Calculated properties

When alpha-boron (-3% biaxial strain in the (0001) plane, other dimensions held) is calculated with DFT-PBEsol (remark: doubtful), the average electron effective mass is 1.05 m_0. In the lab, unstrained B (β-rhombohedral, R-3m) shows an electron mass of 4.5 m_e.
When B2 CoAl (space group Pm-3m) (+2% uniaxial strain along [001], other dimensions held) is calculated with DFT (r2SCAN), the c-axis resistivity–mean free path product is 16.95 10⁻¹⁶ Ω m², the E(ε) − E(0) is 4.654 meV atom⁻¹ and the uniaxial stress (tension positive) is 6.110 GPa.
When HfZrCN (space group P3m1) is calculated with DFT (r2SCAN), the frequency of the lowest Γ-point optical mode (negative values denote imaginary frequencies) is 159.2 1/cm, the phonon resistivity ρ$_{ph}$ perpendicular to c at T = 300 K is 38.40 uOhm cm, the phonon resistivity ρ$_{ph}$ parallel to c at T = 300 K is 19.97 uOhm cm, the electron-phonon coupling constant λ is 0.553 and the electronic mean free path at T = 300 K is 5.484 nm.
We ran DFT-PBEsol on hexagonal diamond silicon (+2.4% uniaxial strain along [11-20], other dimensions held) and found that its nearest-neighbor distance averaged over all atoms is 2.359 Å, its minimum first-shell distance around Si is 2.359 Å and its maximum distance from Si to its first-shell neighbors is 2.376 Å.